| Formula | Case | Method | Remark | ¹⁷O quadrupole coupling C_Q (eQV_zz/h) [MHz] | η_Q |
|---|---|---|---|---|---|
| amorphous InGaZnO4 of low density (5.24 g/cm³) | O atom (bonded to 3 In; to 4 In without the defect; 2.93 Å from the defect) at an O vacancy holding one H (charge +1; as H on metal; the missing O was bonded to 2 In and 1 Ga; nearest metals Ga at 1.8 Å, In at 2.3 Å, In at 2.4 Å, Ga at 3.3 Å and In at 3.4 Å) | DFT (r2SCAN) | such values missed their lab check; a learned potential made the glass | 4.02 | 0.59 |